{"formula": "Pb5Ge3Se8", "case": "sheet", "xc": "PET-OMAD-S (machine-learned potential)", "mixing energy relative to isostructural GeSe and PbSe sheets [meV/atom]": 26.65}